Task: estimate the RPBE result for Ge3 Si2 Sn1 (space group Imm2, no. 44) (-1.2% biaxial strain in the (001) plane).
Answer: calculated VBM–CBM gap 0.27 eV

Q: What does rev-vdW-DF2 give for lead(II) sulfide (space group Cmcm, no. 63) (on the lattice of SnS) (remark: doubtful)?
A: The harmonic average of the effective mass of holes over crystal directions is 0.241 m_e.
When unstrained PbS (Fm-3m) is measured, the hole mass is 0.1 m_e (approximate).

Task: estimate the LAK result for the cadmium mercury selenide Cd7HgSe8 (space group P3m1, no. 156).
Answer: harmonic average of the effective mass of holes over crystal directions 0.322 m_e

Task: estimate the GGA-PBE result for zinc metastannate (space group C2/m, no. 12) (remark: doubtful: it includes the strain energy of another functional's geometry).
Answer: ΔE_f -1.40 eV per atom

Q: What does r2SCAN meta-GGA give for Fe1 Ni1 O4 Si1 (space group Pnma, no. 62)?
A: The calculated k-mesh bandgap (can be wider than the actual bandgap, values under 0.1 eV given as 0) is 0.62 eV.

Task: estimate the GGA-PBEsol result for Mo1 S1 Se1 (space group P-6m2, no. 187) (+1.6% biaxial strain in the (0001) plane, other dimensions held).
Answer: calculated direct band gap 0.668 eV

Q: What does r2SCAN meta-GGA give for As5 Hf5 O2 (space group C2/m, no. 12) (remark: doubtful: it includes the strain energy of another functional's geometry)?
A: The ΔE_f is -1.48 eV per atom.

Q: What does GGA-PBE give for HfZrTi2Si4 (space group Pm)?
A: The minimum distance from Hf to its nearest neighbors is 2.668 angstrom and the maximum first-shell bond length around hafnium is 2.841 angstrom.

Q: What does MACE-MPA-0 (machine-learned potential) give for the magnesium zinc sulfide Mg6ZnS7 (space group R-3m, no. 166)?
A: The cell volume per atom is 17.6 A^3/atom.

Task: estimate the GGA-PBEsol result for the copper aluminum germanide Cu6AlGe (space group Pmm2, no. 25) (on the lattice of Cu6AlSn).
Answer: N(E) within ~0.2 eV of E_F 0.295 states/eV per atom

Task: estimate the r2SCAN meta-GGA result for the tantalum niobium oxide TaNbO5 (space group Pm, no. 6) (-2% biaxial strain in the (001) plane) (remark: doubtful).
Answer: harmonic average of the effective mass of holes over crystal directions 2.232 m_e

Task: estimate the PET-OMat-S (machine-learned potential) result for C4 Si1 Ta6 V1 (space group P-6m2, no. 187).
Answer: ΔE_f -0.49 eV per atom